DFT results

Crystal & Symmetry & Functional & Result \\
\hline
VFe$_{14}$Ge & Cmmm, #65 & r²SCAN & E$_{form}$ -0.05 eV atom⁻¹ \\
ordered YCuSn$_{0.5}$Si$_{0.5}$ & P$\bar{6}$m2, #187 & r²SCAN & ρ 6.15 g cm⁻³ \\
Ca3Mg7Al2 & R-3m & r²SCAN & Al-site V$_{zz}$ -2.31 ×10²¹ V/m²; aluminum electric field gradient (EFG) asymmetry parameter 0.00; absolute value of eQV_zz/h at the aluminum nucleus 8.19 MHz; highest nuclear quadrupole resonance frequency of aluminum 2.46 MHz \\
Hf2MnAl3 & P63/mmc & r²SCAN & mean Bader atomic volume of hafnium 17.1 Å3; mean Bader atomic volume of manganese 18.8 Å3; mean Bader atomic volume of aluminum 16.2 Å3 \\